Calculated properties

Compound	Case	Theory	Remark	Result
H_Se in free-standing monolayer InSe	-	HSE06	such values missed their lab check	E(+1/0) - E_VBM 1.38 eV; E_CBM - E(+1/0) 0.89 eV; position of the +1/0 defect transition level relative to E_vac -5.05 eV; E(0/−1) - E_VBM 1.65 eV; E_CBM - E(0/−1) 0.62 eV; position of the 0/-1 defect transition level relative to E_vac -4.79 eV
the gas-phase protolysis TiBr4 + HCOOH → Ti(HCOO)Br3 + HBr	-	PW6B95-D3(BJ)//ωB97X-D3(BJ)	the same calculation in ωB97M-V missed its lab check on transition metals' reaction enthalpies	ΔH of reaction at 298 K 25.8 kJ/mol
Ti(CH3)Cl3* + AlCl3* ⟶ Ti(CH3)Cl2* + AlCl4* step at the Al-terminated γ-TiAl (110) slab	-	rev-vdW-DF2	further bonds break past the saddle	titanium-chlorine distance in the activated complex (bond being broken) 3.27 Å; d_TS(Cl-Al), forming bond 2.38 Å; magnitude of the TS imaginary frequency with the slab atoms held fixed 65 1/cm; net charge on the adsorbate at the saddle point (Bader partitioning) -3.10 e; ZPE(TS) − ZPE(reactant state) -0.02 eV
the aqueous cleavage of the Si-N bond of Si(NHSiH3)2F-NHSiH3 (a cluster model of silicon nitride) by HO2⁻ (keeping its O-O bond)	3 further explicit waters, etchant at 1 mol/L, associative path	ωB97M-V/C-PCM//B3LYP-D4	this method missed its lab check	Gibbs free energy of association of the separated reactants into the reactant complex at 25 °C 21.5 kJ/mol; ΔG‡(TS1) vs. separated reactants (Si–O formation, 25 °C) 34.5 kJ/mol; Gibbs free energy at 25 °C of adduct intermediate Int1 referenced to the infinitely separated reactants -20.4 kJ/mol; Gibbs free energy change from the separated reactants to the second intermediate, an adduct, at 25 °C 25.2 kJ/mol; ΔG(TS3, Si–N cleavage) vs. separated reactants at 25 °C 24.6 kJ/mol; ΔG_PC relative to isolated reactants (T = 25 °C) -39.9 kJ/mol